Computed values

Ag1 Al3 Co1 Cu1 (#139) was studied in PBEsol+SOC, where its DOS within ~0.4 eV of EF equals 0.383 states/eV per atom. Pd5Bi (Cmme) was studied in hybrid DFT (HSE06), where its DOS within ~0.4 eV of EF equals 0.406 states/eV per atom. Au1 Pt1 (#65) was studied in DFT (LDA), where its DOS within ~0.4 eV of EF equals 0.635 states/eV per atom. Ag2 F8 Rh1 Sr1 (#119) (P = 6 GPa) was studied in DFT (r2SCAN), where its DOS within ~0.4 eV of EF equals 0.379 states/eV per atom, its spin polarisation in the vicinity of the Fermi level equals 86.15 % and its max. atomic spin moment ms equals 1.019 μB. Bi1 Sb1 U1 (#129) was studied in SCAN+rVV10, where its DOS within ~0.4 eV of EF equals 2.195 states/eV per atom and its max. atomic spin moment ms equals 2.361 μB. Within DFT (r2SCAN), Au1 Mg3 Rh4 (#141) (P = 7.5 GPa) is found to have a DOS within ~0.4 eV of EF of 0.761 states/eV per atom. Within DFT (r2SCAN), Cd1 O10 V4 (#38) (uniaxially strained by -0.75% along [001]) is found to have a DOS within ~0.4 eV of EF of 0.207 states/eV per atom, a spin polarisation in the vicinity of the Fermi level of 88.13 %, a max. atomic spin moment ms of 0.698 μB, a strain energy of 0.155 meV atom⁻¹ and a uniaxial stress (tension positive) of -0.410 GPa. La8P4Se2S (C2/m) (-2.4% uniaxial strain along [010]) was studied in rev-vdW-DF2, where its DOS within ~0.4 eV of EF equals 0.522 states/eV per atom.